Computed values

Calculations on O on the F site in Cs$_{2}$NaTlF$_{6}$ in Fm$\bar{3}$m, no. 225 (16.7% O-doped) with SCAN yield a total spin moment m$_{s}$ of the cell of 1 Bohr magnetons and a largest local magnetic moment (spin contribution) of 0.811 Bohr magnetons.
With EAM (force field), we obtain for Co$_{5}$Pt$_{4}$Ni$_{4}$ in I4/m, no. 87 a C$_{44}$ of 86.08 GPa, a Poisson's ratio from the Hill-averaged bulk and shear moduli of 0.370, a longitudinal wave speed c$_{L}$ in a polycrystal of 4.424 km s⁻¹, a v$_{t}$ (polycrystal) of 2.011 km s⁻¹ and an elastic Debye temperature θ$_{D}$ of 295.4 K.
Calculations on chalcopyrite zinc germanium dinitride with SOGGA yield an average electron effective mass of 0.17 m_0.
With vdW-DF2, we obtain for a neutral Ag interstitial in Mg4La5Ag in P4/mmm (40-atom cell, from the pure elements) (remark: doubtful: it includes the strain energy of another functional's geometry) a formation enthalpy of 1.31 eV.
Calculations on a (010) film of Cd4ZnS5 (about 10 Å thick ({110} on the underlying cubic axes), with Se for the outermost S) with HSE06 yield a CBM depth below vacuum of 3.84 eV.
Calculations on MoVS$_{2}$Se$_{2}$ in Pm, no. 6 with r2SCAN+D3(BJ) yield a lattice parameter a of 5.607 Å, a b lattice parameter of 3.239 Å and a lattice parameter c of 12.60 Å.
Calculations on ordered HgS$_{0.5}$Se$_{0.5}$ in I$\bar{4}$2d, no. 122 with PBEsol yield a C$_{44}$ of 23.27 GPa, a Poisson's ratio from the Hill-averaged bulk and shear moduli of 0.376, a longitudinal wave speed c$_{L}$ in a polycrystal of 3.103 km s⁻¹, a v$_{t}$ (polycrystal) of 1.382 km s⁻¹ and an elastic Debye temperature θ$_{D}$ of 154.7 K.
Calculations on Fe on the Co site (8-fold site) in Co$_{4}$Ga$_{3}$Ge in P4/mmm, no. 123 (substitution level 1/16) with r2SCAN (remark: doubtful) yield a substitution energy E$_{sub}$ of 0.78 eV.
With PBEsol, we obtain for Sc$_{3}$Ir$_{2}$Co(010) surface in Cmmm, no. 65 (13.4 Å slab) a WF of 4.03 eV.
With HISS, we obtain for LaPtI in P$\bar{3}$m1, no. 164 a calculated energy gap of 1.40 eV.
Calculations on Hf$_{2}$NbGa in P4/mmm, no. 123 with HISS yield a calculated energy gap of 0.00 eV.
With r2SCAN+SOC, we obtain for La substituting for Ti (15-fold site) in Ti5Sn3 in P63/mcm (1 in 20) (remark: doubtful: it includes the strain energy of another functional's geometry) a substitution energy E$_{sub}$ of 0.48 eV.
Calculations on a neutral Pd vacancy (site 4 of 5) in ScPd14Ag in P4/mmm (32-atom cell, from the pure elements) with PET-OMAD-S (machine-learned potential) yield a formation enthalpy of 1.32 eV.
Calculations on Al$_{4}$SnSiTe$_{2}$ in I$\bar{4}$, no. 82 with MS2 (remark: doubtful: it includes the strain energy of another functional's geometry) yield an energy of mixing ΔE$_{mix}$ (reference states: Al$_{2}$SiTe and Al$_{2}$SnTe, both in space group I$\bar{4}$2d) of 8.714 meV atom⁻¹.
Calculations on B on the C site (site 4 of 6) in Sn$_{3}$Si$_{5}$C$_{6}$Ge$_{2}$ in P1, no. 1 (substitution level 1/12) with LDA yield a density of electronic states g(E) within roughly 0.4 eV on either side of the Fermi level of 0.060 states/eV per atom.
Calculations on InAlO$_{3}$(100) surface in Pnma, no. 62 (5.2 Å slab) with HSE06 yield a mean NN distance of 1.889 Å, a separation of the film's two opposite outermost atomic planes of 4.421 Å and a smallest interatomic separation of 1.817 Å.
Calculations on Ag$_{2}$HgSiSeTe$_{3}$(010) surface in Cm, no. 8 (4.4 Å slab) with HISS (remark: doubtful: it includes the strain energy of another functional's geometry) yield a γ$_{surf}$ of 0.25 J/m^2.
With MS1, we obtain for Te on the P site (4-fold site) in lithium monophosphide in P2$_{1}$/c, no. 14 (substitution level 1/32) a calculated widest DOS gap near the Fermi level E$_{F}$ of 0.551 eV and a calculated ε(lowest unoccupied) − ε(highest occupied) of 0.551 eV.
With r2SCAN, we obtain for GaAl$_{4}$P$_{2}$As$_{3}$(100) surface in Imm2, no. 44 (4.0 Å slab) a γ$_{surf}$ of 0.71 J/m^2.
Calculations on LaPdZnGa$_{2}$(100) surface in I$\bar{4}$m2, no. 119 (4.3 Å slab) with HSE12s yield a calculated energy gap of 0.00 eV.
With PBEsol, we obtain for the (100) surface of Ni2GaGe2 in Pmmn (6.0 Å film) a density of electronic states g(E) within roughly 0.2 eV on either side of the Fermi level of 0.452 states/eV per atom.
With r2SCAN, we obtain for HfZr$_{3}$Mo$_{4}$Si$_{4}$ in Pm, no. 6 a density of electronic states g(E) within roughly 0.4 eV on either side of the Fermi level of 0.430 states/eV per atom and an energy of mixing ΔE$_{mix}$ (reference states: HfMoSi and ZrMoSi, both in space group Pnma) of 0.622 meV atom⁻¹.
Calculations on P on the Se site (site 2 of 2) in ordered ZnS$_{0.25}$Se$_{0.75}$ in I$\bar{4}$2m, no. 121 (substitution level 1/12) with PET-OMat-S+D3(BJ) (machine-learned potential) yield a substitution energy E$_{sub}$ of 1.55 eV.
Calculations on Mo on the Ni site in Cu3Au-type MnNi$_{3}$ (16.7% Mo-doped) with PBEsol+DMFT yield a maximum PM-phase persistent d-shell moment of 2.793 Bohr magnetons and a maximum short-time (τ = 0) d-shell moment of 3.162 Bohr magnetons.
With HSE06, we obtain for Fe on the vanadium site in a sheet of VPdTe$_{4}$ (substitution level 1/6) a density of electronic states g(E) within roughly 0.4 eV on either side of the Fermi level of 0.270 states/eV per atom, a spin polarisation near the Fermi level of 1.64 % and a largest local magnetic moment (spin contribution) of 1.627 Bohr magnetons.
Calculations on MgPbSSe in P$\bar{6}$m2, no. 187 with rVV10 yield a calculated widest DOS gap near the Fermi level E$_{F}$ of 0.772 eV and a calculated ε(lowest unoccupied) − ε(highest occupied) of 0.772 eV.
With PBEsol, we obtain for Sc$_{2}$SbSe in Pmmn, no. 59 an elastic Debye temperature θ$_{D}$ of 343.9 K.
With PBEsol, we obtain for InHBr(001) surface in C2/m, no. 12 (17.9 Å slab) a γ$_{surf}$ of 0.10 J/m^2.
Calculations on HfCo$_{4}$Ge$_{6}$ in I$\bar{4}$2m, no. 121 with r2SCAN yield a lattice parameter a of 6.142 Å, a lattice parameter c of 8.529 Å, a ρ of 8.774 g/cm³, a mean NN distance of 2.341 Å and a smallest interatomic separation of 2.289 Å.
Calculations on Ba on the La site in LaIrAl$_{6}$ in P4/mmm, no. 123 (substitution level 1/4) with PBEsol+SOC yield a substitution energy E$_{sub}$ of 0.93 eV.
With r2SCAN+D3(BJ), we obtain for a 2D form of monoclinic HfTaS3Se in Pm, #6 (1 layer) a mean NN distance of 2.504 Å, a geometric thickness (center to center of the outermost atoms) of 3.114 Å, a lattice parameter a of 3.515 Å and a b lattice parameter of 6.118 Å.
Calculations on a (110)-oriented film of Ta$_{2}$W (approximately 9 Å thick, {611} in cubic notation, with niobium replacing the outermost tungsten) with PBEsol yield a mean NN distance of 2.661 Å, a geometric thickness (center to center of the outermost atoms) of 8.697 Å and a substituent–host nearest-neighbor distance in the film of 2.601 Å.